We ran PW91 on CsCl-type sodium fluoride and found that its harmonic mean of the directional hole effective masses is 2.696 m0. When In3GaSe3S (space group P3m1) (-1% biaxial strain in the (0001) plane) is calculated with PBE+D3(BJ), the harmonic mean of the directional hole effective masses is 0.202 m0, the ΔE vs. the undeformed cell is 1.549 meV per atom and the ⟨σ∥⟩ (tension positive) is -0.889 GPa. When tetragonal GaAl2N3 (space group I4/mmm, No. 139) is calculated with WC, the harmonic mean of the directional hole effective masses is 0.695 m0. When Ag2CO3 (space group P21/m) (-2.4% uniaxial strain along [010], other dimensions held) is calculated with PBEsol (remark: doubtful), the harmonic mean of the directional hole effective masses is 1.041 m0. We ran PBE on GaAlN2 (space group Pmn21) (-1.2% uniaxial strain along [100]) and found that its harmonic mean of the directional hole effective masses is 0.599 m0, its ΔE vs. the undeformed cell is 1.575 meV per atom and its uniaxial normal stress (compression negative) is -3.677 GPa. When monoclinic AlAgSSe (space group Cc, No. 9) (+0.75% (010) biaxial strain) is calculated with PBEsol+D3(BJ), the harmonic mean of the directional hole effective masses is 0.497 m0. When hexagonal GaInLu2O6 (space group P-6m2, No. 187) is calculated with r2SCAN, the harmonic mean of the directional hole effective masses is 1.282 m0. We ran PBEsol on tetragonal BST50 (space group I4mm, No. 107) (ε = +4.5% along [100], all other strain components zero) (remark: doubtful) and found that its harmonic mean of the directional hole effective masses is 1.192 m0. When ScAlN2 (space group P3m1) (at 5 GPa) is calculated with TASK, the harmonic mean of the directional hole effective masses is 1.984 m0. We ran rev-vdW-DF2 on hexagonal silicon carbide (space group P63/mmc, No. 194) (in the unit cell of GeC) (remark: doubtful) and found that its harmonic mean of the directional hole effective masses is 0.480 m0. In experiments on unstrained SiC (α, hexagonal, P63mc), the hole mass is 1 m_e. We ran PBEsol on Pb2ZrHfO6 (space group Amm2) and found that its harmonic mean of the directional hole effective masses is 0.573 m0. We ran PBEsol on monoclinic Pt2Ti2S7Se (space group Cm, No. 8) (in the unit cell of Sn2Pt2S7Se) (remark: doubtful) and found that its harmonic mean of the directional hole effective masses is 1.130 m0.